First-principles data

polar o-Hf₀.₅Zr₀.₅O₂ with 3.12% of the cations replaced by Be and 1.56% of the O sites left vacant as compensation, fully relaxed Zr₁₆Hf₁₅BeO₆₃ supercell, one special quasi-random structure by r2SCAN+rVV10 -> cell volume divided by the number of cation sites 33.56 Å^3, mean polar shift of the anions from ideal fluorite positions 0.235 Å
boron-doped wurtzite AlN (8.33% of cation sites), (0001) thin film, +2% epitaxial strain, one Al₄₄B₄N₄₈ SQS supercell, lowest unconstrained path found for ferroelectric switching of 48 f.u. by r2SCAN+rVV10 -> transition-state cell volume normalised by the number of cation sites 20.77 Å^3, transition-state c/a ratio 1.575, theoretical electronic band gap (at the transition state) 4.2 eV
polar orthorhombic (Pca21) ZrO2 with Y on 6.25% of the cation sites and compensating vacancies on 1.56% of the O sites, (111) film at +1% biaxial strain, one quasi-random Zr30Y2O63 cell, uniform polarization reversal with oxygen crossing the cation planes, through Pbcm by r2SCAN+rVV10 -> transition-state cell volume normalised by the number of cation sites 34.08 Å^3, theoretical electronic band gap (at the transition state) 3.7 eV
dysprosium-doped wurtzite GaN (8.33% of cation sites), zero external stress, single Ga₄₄Dy₄N₄₈ SQS cell, lowest-lying free (unconstrained) switching path found, 48-f.u. cell by r2SCAN+rVV10 (remark: 4f levels left out) -> transition-state cell volume normalised by the number of cation sites 24.16 Å^3, transition-state c/a ratio 1.643, theoretical electronic band gap (at the transition state) 2.1 eV
polar o-HfO₂ with 18.8% of the cations replaced by Sb and 4.69% of the O sites left vacant as compensation, fully relaxed Hf₂₆Sb₆O₆₁ supercell, one special quasi-random structure by r2SCAN+rVV10 -> cell volume divided by the number of cation sites 34.32 Å^3, mean polar shift of the anions from ideal fluorite positions 0.237 Å
ZrO₂, tetragonal, S.G. P42/nmc, 6.25% of cation sites occupied by Ce, in-plane lattice fixed to the polar phase's (001) plane at -3% biaxial strain, most stable orientation of this phase, one Zr₃₀Ce₂O₆₄ special quasirandom structure by r2SCAN+rVV10 -> cell volume divided by the number of cation sites 33.31 Å^3, average in-plane stress (positive = tensile, negative = compressive) -8.3 GPa
Mg-W co-doped wurtzite AlN with 12.5% Mg and 4.17% W on the cation sites, fully relaxed Al₄₀Mg₆W₂N₄₈ supercell, one special quasi-random structure by r2SCAN+rVV10 -> cell volume divided by the number of cation sites 21.55 Å^3, axial ratio 1.582, average internal structural parameter u 0.3851
Mg-Ta co-doped wurtzite AlN with 16.7% Mg and 8.33% Ta on the cation sites, (0001) epitaxial film, biaxial strain of +2%, alloy modelled by one Al₃₆Mg₈Ta₄N₄₈ SQS, spatially uniform P reversal passing through hexagonal BN-like layers by r2SCAN+rVV10 -> transition-state cell volume normalised by the number of cation sites 19.75 Å^3, transition-state c/a ratio 1.337, theoretical electronic band gap (at the transition state) 0.9 eV
cation–anion codoped Pca2₁ Hf₀.₅Zr₀.₅O₂ (Gd on 3.12% of cation sites, F on 1.56% of anion sites), fully relaxed at zero stress, one Zr₁₆Hf₁₅GdO₆₃F special quasirandom structure, uniform switching path that exchanges the polar and spacer layers by r2SCAN+rVV10 (remark: another path to the same state is lower; 4f levels left out) -> transition-state cell volume normalised by the number of cation sites 35.99 Å^3, theoretical electronic band gap (at the transition state) 5.1 eV
monoclinic (P21/c) Hf0.5Zr0.5O2 with Al on 6.25% of the cation sites and compensating vacancies on 1.56% of the O sites, clamped to the polar phase's (111) plane at +1% biaxial strain, in its own lowest orientation, one quasi-random Hf15Zr15Al2O63 cell by r2SCAN+rVV10 (remark: the monoclinic phase is strongly distorted) -> cell volume divided by the number of cation sites 34.91 Å^3, average in-plane stress (positive = tensile, negative = compressive) 4.7 GPa
non-polar orthorhombic (Pbcn) HfO2 with La on 3.12% of the cation sites and Ta on 3.12% of the cation sites, stress-free, one quasi-random Hf30LaTaO64 cell by r2SCAN+rVV10 -> cell volume divided by the number of cation sites 36.66 Å^3
tetragonal (P42/nmc) ZrO2 with Mg on 3.12% of the cation sites and compensating vacancies on 1.56% of the O sites, clamped to the polar phase's (111) plane at +1% biaxial strain, in its own lowest orientation, one quasi-random Zr31MgO63 cell by r2SCAN+rVV10 -> cell volume divided by the number of cation sites 33.85 Å^3, average in-plane stress (positive = tensile, negative = compressive) 2.4 GPa
orthorhombic Pca2_1 Hf₀.₅Zr₀.₅O₂ with Y and Ga on 3.12% and 3.12% of the cation sites and compensating V_O on 1.56% of the O sites, zero pressure, single Hf₁₅Zr₁₅YGaO₆₃ SQS realization, uniform (no nucleation or domain walls) switching via Pbcm with through-plane O displacement past the cations by r2SCAN+rVV10 -> transition-state cell volume normalised by the number of cation sites 32.80 Å^3, theoretical electronic band gap (at the transition state) 3.9 eV
antipolar orthorhombic (Pbca) Hf0.5Zr0.5O2 with B on 6.25% of the cation sites and compensating vacancies on 1.56% of the O sites, stress-free, one quasi-random Hf15Zr15B2O63 cell by r2SCAN+rVV10 -> cell volume divided by the number of cation sites 33.24 Å^3
Zn-Hf co-doped wurtzite GaN with 8.33% Zn and 8.33% Hf on the cation sites, (0001) film, -2% biaxial strain, one Ga₄₀Zn₄Hf₄N₄₈ SQS by r2SCAN+rVV10 -> cell volume divided by the number of cation sites 22.67 Å^3, axial ratio 1.666, average internal structural parameter u 0.3734, average in-plane stress (positive = tensile, negative = compressive) -8.5 GPa
polar orthorhombic (Pca21) ZrO2 with Y on 6.25% of the cation sites, Gd on 6.25% of the cation sites and compensating vacancies on 3.12% of the O sites, stress-free, one quasi-random Zr28Y2Gd2O62 cell by r2SCAN+rVV10 (remark: a more distorted form of the stress-free polar phase is lower) -> cell volume divided by the number of cation sites 34.83 Å^3, mean polar shift of the anions from ideal fluorite positions 0.239 Å